Computed values

formula & case & method & remark & result \\
\hline
bare (110)-oriented molybdenum surface & C atom (bonded to 3 H and C; one of 8 alike) of intact adsorbed Hf(OiPr)4, coverage 0.65 per nm² & r2SCAN ΔSCF on r2SCAN+rVV10 geometries & its lab check passed, but had no case like this & C 1s BE (vs. E$_{F}$, one-point calibration to experiment) 284.88 eV \\
polar orthorhombic (space group No. 29) HfO$_{2}$ with Ca on 3.12% of cation sites, compensating V_O on 1.56% and uncompensated V_O on 3.12% of O sites & stress-free, one quasi-random Hf31CaO61 cell, uniform polarization reversal through the tetragonal structure & LDA & not checked against measurements & ΔE between final and initial polarization states, E$_{final}$ − E$_{initial}$, with dopants kept on their original sites 27.3 meV per formula unit; spontaneous polarisation along c, taken as half the switched charge 51.8 μC/cm² \\